| formula | symmetry | case | functional | result | measured |
|---|---|---|---|---|---|
| Co5Cu2 | C2/m | - | PBEsol | length of lattice vector a 10.77 Å; unit-cell edge length b 2.463 Å; unit-cell parameter c 6.073 Å; ρ 9.389 g/cm3; mean distance to the closest neighbouring atom 2.419 Å; interaxial angle β in the conventional cell 112.1 degrees | - |
| AlCoTi | I4mm | - | r²SCAN | length of lattice vector a 2.819 Å; unit-cell parameter c 10.12 Å; ρ 5.526 g/cm3; mean distance to the closest neighbouring atom 2.490 Å; shortest interatomic distance 2.470 Å | - |
| TaFeCoGa | F-43m | - | PBEsol | length of lattice vector a 5.860 Å; ρ 12.06 g/cm3; mean distance to the closest neighbouring atom 2.538 Å; mean interatomic distance between tantalum and its 8 nearest neighbouring atoms 2.538 Å | - |
| Au13Cu3 | Amm2 | Pt substituting for Au (site 4 of 7), 1 in 26 | r²SCAN | length of lattice vector a 7.937 Å; unit-cell edge length b 7.979 Å; unit-cell parameter c 8.322 Å; mean dopant–neighbour distance over the 12 closest atoms 2.863 Å; relative change in volume per atom -0.456 % | - |
| δ-molybdenum mononitride | P63mc | - | r²SCAN | length of lattice vector a 5.735 Å; unit-cell parameter c 5.642 Å | a = 5.725, c = 5.608 Å (hexagonal, superstructure cell with doubled axes) |
| BiBr | P-1 | Se substituting for Bi (site 3 of 4), 1 in 16 | r2SCAN+D3(BJ) | length of lattice vector a 4.317 Å; unit-cell edge length b 6.960 Å; unit-cell parameter c 19.41 Å; mean dopant–neighbour distance over the 3 closest atoms 2.801 Å; relative change in volume per atom -1.259 % | - |
| N2TaW | Cmc21 | Bi replacing Ta (Bi_Ta), 1 in 8 | r²SCAN | length of lattice vector a 5.829 Å; unit-cell edge length b 5.857 Å; unit-cell parameter c 5.065 Å; mean dopant–neighbour distance over the 6 closest atoms 2.410 Å; relative change in volume per atom 3.241 % | - |
| HfRhScZn | F-43m | Ni replacing Rh (Ni_Rh), 1 in 8 | r²SCAN | length of lattice vector a 6.535 Å; mean dopant–neighbour distance over the 8 closest atoms 2.800 Å; relative change in volume per atom -0.501 % | - |
| Pt2S3Se | - | sheet | r²SCAN | length of lattice vector a 3.576 Å; unit-cell edge length b 12.39 Å; vertical distance between the top and bottom atoms 2.870 Å | - |
| Ni12PtSb3 | P4/mmm | Zn replacing Ni (Zn_Ni) (site 5 of 5), 8.33% Zn | r²SCAN | length of lattice vector a 3.686 Å; unit-cell parameter c 14.89 Å; mean dopant–neighbour distance over the 12 closest atoms 2.666 Å; relative change in volume per atom 2.381 % | - |
| Ge3Si2Sn2 | Cm | Sb replacing Si (Sb_Si) (site 2 of 4), 1 in 12 | PBEsol | length of lattice vector a 7.231 Å; unit-cell edge length b 4.165 Å; unit-cell parameter c 23.90 Å; mean dopant–neighbour distance over the 4 closest atoms 2.758 Å; relative change in volume per atom 1.622 % | - |
| spinel titanium disulfide | - | Y replacing Ti (Y_Ti), 1 in 16 | PBEsol | length of lattice vector a 9.718 Å; mean dopant–neighbour distance over the 6 closest atoms 2.659 Å; relative change in volume per atom 3.094 % | - |
| Mn5O8 | R-3m | Cl replacing O (Cl_O) (3-fold site), 1 in 16 | PBEsol | length of lattice vector a 5.738 Å; unit-cell parameter c 14.35 Å; mean dopant–neighbour distance over the 3 closest atoms 2.307 Å; relative change in volume per atom 2.402 % | - |
| O1-NiO2 | P-3m1 | Sc substituting for Ni, 1 in 9 | r2SCAN+D3(BJ) | length of lattice vector a 2.815 Å; mean dopant–neighbour distance over the 6 closest atoms 2.049 Å; relative change in volume per atom 2.244 % | - |
| As3Ga2In | C2 | - | HSE06 | length of lattice vector a 12.99 Å; unit-cell edge length b 5.820 Å; unit-cell parameter c 8.246 Å; ρ 5.375 g/cm3; mean distance to the closest neighbouring atom 2.490 Å; interaxial angle β in the conventional cell 108.2 degrees | - |
| B2 cobalt aluminide | Pm-3m | As replacing Al (As_Al), 12.5% As | r²SCAN | length of lattice vector a 2.837 Å; mean dopant–neighbour distance over the 8 closest atoms 2.422 Å; relative change in volume per atom 1.655 % | - |
| Fr3Cu3As2 | R-3m | Ge substituting for As, 1 in 8 | r²SCAN | length of lattice vector a 6.505 Å; unit-cell parameter c 21.16 Å; mean dopant–neighbour distance over the 3 closest atoms 2.336 Å; relative change in volume per atom 0.511 % | - |
| Au6Ca2Sb | - | (10-10) thin film, about 11 Å thick (on the ordered crystal's own axes) | PBEsol | length of lattice vector a 5.460 Å; unit-cell edge length b 6.350 Å; mean distance to the closest neighbouring atom 2.791 Å; vertical distance between the top and bottom atoms 9.371 Å | - |
| In3P2Sb | Cmc21 | - | HSE06 | length of lattice vector a 4.312 Å; unit-cell edge length b 22.46 Å; unit-cell parameter c 7.072 Å; ρ 5.122 g/cm3; mean distance to the closest neighbouring atom 2.598 Å; shortest interatomic distance 2.558 Å | - |
| PbS4Tl2Zr | C2/c | Br replacing S (Br_S) (1-fold site), 6.25% Br | r²SCAN | length of lattice vector a 15.79 Å; unit-cell edge length b 8.292 Å; unit-cell parameter c 6.808 Å; avg. dopant–NN distance 2.888 Å; relative change in volume per atom 1.607 % | - |
| Al2As3Ga4P3 | Pm | Sn replacing Al (Sn_Al) (next to 2 As and 2 P), 1 in 4 | r²SCAN | length of lattice vector a 6.872 Å; unit-cell edge length b 3.987 Å; unit-cell parameter c 9.670 Å; mean dopant–neighbour distance over the 4 closest atoms 2.598 Å; relative change in volume per atom 2.530 % | - |
| AgGe2La2Pd | P-6m2 | Au replacing Ag (Au_Ag), 25% Au | r²SCAN | length of lattice vector a 4.413 Å; unit-cell parameter c 8.452 Å; mean dopant–neighbour distance over the 3 closest atoms 2.546 Å; relative change in volume per atom -0.119 % | - |
| Ca2Cu4GeSi | P-3m1 | - | r²SCAN | length of lattice vector a 4.109 Å; unit-cell parameter c 9.887 Å; ρ 4.998 g/cm3; mean distance to the closest neighbouring atom 2.533 Å; shortest interatomic distance 2.411 Å | - |
| Ba5Sb4 | P21/c | Pb substituting for Sb (7-fold site), 1 in 16 | r²SCAN | length of lattice vector a 10.08 Å; unit-cell edge length b 9.149 Å; unit-cell parameter c 9.136 Å; mean dopant–neighbour distance over the 7 closest atoms 3.591 Å; relative change in volume per atom 0.339 % | - |
| Rh2ScSi2 | I4/mmm | - | r²SCAN | length of lattice vector a 3.973 Å; unit-cell parameter c 9.768 Å; ρ 6.613 g/cm3; mean distance to the closest neighbouring atom 2.487 Å; shortest interatomic distance 2.336 Å | - |
| Sb2ScY | R-3m | Ba replacing Y (Ba_Y), 1 in 7 | r²SCAN | length of lattice vector a 4.316 Å; unit-cell parameter c 21.15 Å; mean dopant–neighbour distance over the 6 closest atoms 3.286 Å; relative change in volume per atom 2.866 % | - |
| CsN2V | Fd-3m | - | r²SCAN | length of lattice vector a 8.317 Å | - |
| 1T-tin diselenide | P-3m1 | Be replacing Sn (Be_Sn), 1 in 9 | r2SCAN+D3(BJ) | length of lattice vector a 3.823 Å; unit-cell parameter c 5.865 Å; mean dopant–neighbour distance over the 6 closest atoms 2.543 Å; relative change in volume per atom -5.906 % | - |
| LiBaBO₃ | No. 14 | zinc substitutional on boron, Zn doping level: 25% | HSE06 | length of lattice vector a 6.654 Å; unit-cell edge length b 7.415 Å; unit-cell parameter c 7.276 Å; mean dopant–neighbour distance over the 3 closest atoms 1.867 Å; relative change in volume per atom 4.852 % | - |
| AsB6N3P2 | P3m1 | - | r²SCAN | length of lattice vector a 2.948 Å; unit-cell parameter c 14.49 Å | - |
| W2N3 | P63/mmc | Cr substituting for W, 1 in 16 | r2SCAN+rVV10 | length of lattice vector a 2.880 Å; unit-cell parameter c 15.33 Å; mean dopant–neighbour distance over the 6 closest atoms 2.065 Å; relative change in volume per atom -0.930 % | - |
| KLi3O12Ta4 | Im-3 | - | r²SCAN | length of lattice vector a 7.617 Å | - |